{"formula": "FrNb(AsO₄)₂", "sg": "C2/m", "xc": "r2SCAN shifted to the HSE06 gap", "long-wavelength refractive index": 1.77, "high-frequency dielectric constant": 3.13, "index of refraction at 589 nm": 1.81, "long-wavelength Δn": 0.027, "Δn at 589 nm": 0.029, "V-number": 29}
{"formula": "NbFe₂Pt", "sg": "P4/mmm", "xc": "r²SCAN", "real dielectric function ε_1(633 nm)": 13, "ε_2 at 633 nm": 41}
{"formula": "Ta4NbMo5", "sg": "P4/mmm", "xc": "r²SCAN", "plasma energy ħω_p [eV]": 7.75, "root-mean-square Fermi velocity [×10⁵ m/s]": 8.33, "interconnect figure of merit ρλ [×10⁻¹⁶ Ω m²]": 7.18, "smallest intraband plasma frequency [eV]": 7.36, "maximum plasma frequency [eV]": 7.94, "product of bulk resistivity and mean free path (ρ_0λ) along the optimal axis [×10⁻¹⁶ Ω m²]": 6.83}
{"formula": "SrMg₂Cu₂Ge₂", "sg": "R-3m", "xc": "r²SCAN", "stiffness coefficient c11 [GPa]": 154, "stiffness coefficient c12 [GPa]": 37.2, "stiffness coefficient c13 [GPa]": 24.8, "stiffness coefficient c33 [GPa]": 99.0, "stiffness coefficient c44 [GPa]": 36.7, "stiffness coefficient c14 [GPa]": 10.6}
{"formula": "SrMg₂Pt", "sg": "Cmcm", "xc": "r²SCAN", "V/N [A^3/atom]": 24.9}
{"formula": "C₁₀H₁₆MoN₆", "sg": "P-1", "xc": "r2SCAN+rVV10 shifted to the HSE06 gap", "principal refractive index at 589 nm approximately along b*": 1.79, "principal refractive index at 589 nm (axis inclined 35° to c)": 1.89, "real part of the refractive index at 589 nm with the electric field 19° off the a axis": 2.63}
{"formula": "NaOsBr₅", "sg": "C2/c", "xc": "r2SCAN+rVV10", "distance between the nearest osmium and bromine atoms [Å]": 2.48, "distance between the nearest sodium and bromine atoms [Å]": 2.93}
{"formula": "Li₃SbSe₃", "sg": "R3c", "xc": "r²SCAN", "in-plane (ab) electron effective mass [m_0]": 0.51, "electron m* (∥ c) [m_0]": 0.83}
{"formula": "Zr₄IrPd", "sg": "Cmmm", "xc": "r²SCAN", "N(E_F) [per eV per atom]": 0.59}
{"formula": "Li₂V(CO₃)₂", "sg": "P2₁/c", "xc": "HSE", "computed direct band gap [eV]": 4.12}
{"formula": "Na₂MnGe₂S₆", "sg": "Cc", "xc": "r²SCAN", "average Bader volume per Na atom [Å³]": 10.6, "average Bader volume per Mn atom [Å³]": 13.9, "average Bader volume per Ge atom [Å³]": 12.6, "average Bader volume per S atom [Å³]": 33.4}
{"formula": "CuMn2O5", "sg": "C2/c", "xc": "r2SCAN+U", "Cu 3d orbital occupancy per atom": 9.2, "normalized first moment of the occupied Cu 3d projected density of states about the VBM [eV]": -3.28, "Mn 3d orbital occupancy per atom": 4.8, "normalized first moment of the occupied Mn 3d projected density of states about the VBM [eV]": -4.15, "O 2p orbital occupancy per atom": 5.0, "normalized first moment of the occupied O 2p projected density of states about the VBM [eV]": -3.21}